Computed values

crystal	case	functional	remark	binding energy (positive if bound) relative to interstitial F 7.1 Å into the 4H-SiC (Fermi level at the VBM of 4H-SiC) [eV]	binding energy (positive if bound) relative to interstitial F 7.1 Å into the 4H-SiC (Fermi level at mid-gap of 4H-SiC) [eV]
C dangling bond with three Si neighbors and an added F atom near the polar 4H-SiC/SiO2 interface in model 3	0.9 Å into the 4H-SiC from interface 2, the C face, (000-1), of 4H-SiC against SiO2	r2SCAN	one site in one model; the site was built around H, so may be tight; a lower structure may be missing; not checked against measurements	4.25	4.05